compound & space group & functional & remark & formation energy referenced to the C2/m phases of Sb2AsTe2 and Sb2AsSe2 [meV atom⁻¹] \\
\hline
AsSb2SeTe & C2/m & vdW-DF2 & doubtful: it includes the strain energy of another functional's geometry & 13.14 \\